## H₂O₂ adsorbed on an isolated graphene sheet, coverage 0.77 per nm², intact
r²SCAN+rVV10 results
shortest non-bonded adsorbate H to surface C distance: 2.43 Å
largest-magnitude change in O-H bond length on adsorption (signed): 0.004 Å
largest change in O–O bond distance upon adsorption: 0.000 Å

## acetic acid adsorbed on Si(111), with one CH3 on each top Si atom, coverage 0.87 per nm², intact
r²SCAN+rVV10 results
shortest non-bonded adsorbate H to surface C distance: 2.63 Å
largest-magnitude change in C-O bond length on adsorption (signed): -0.003 Å
largest-magnitude change in O-H bond length on adsorption (signed): 0.002 Å
largest-magnitude change in C-H bond length on adsorption (signed): 0.001 Å